DFT results

When YScCTe (P6₃mc) is calculated with DFT (r2SCAN), the density of states within about 0.4 eV of the Fermi level is 0.160 states/eV per atom.